Crystal & Case & Method & Magnetic moment within the Cl's atomic spheres (at 13.12 fs) [μB] & Magnetic moment within the Cl's atomic spheres (at 24.69 fs) [μB] & Magnetic moment within the Cl's atomic spheres (at 41.26 fs) [μB] & Magnetic moment within the Cl's atomic spheres (at 57.94 fs) [μB] & Magnetic moment within the Cl's atomic spheres (at 81.78 fs) [μB] \\
\hline
initially bare Mo(100), then modified (added Cl: 10.1 per nm²) & recoil ejection of Cl from the surface, kick along the outward normal to the Cl atom, which has 2 Cl-Mo bonds to the surface and is outermost, 0.79 nm² cell at 0 K, one trajectory after a recoil of 3.985 eV & r²SCAN molecular dynamics & 0.00 & 0.00 & 0.00 & 0.00 & 0.29 \\